Simulation summary

compound, space group, system, method, computed band gap [eV]
monoclinic ordered Rb0.5Li1.5S, C2/m, +2.25% biaxial (100) strain at constant perpendicular cell length, HSE06 hybrid DFT, 4.0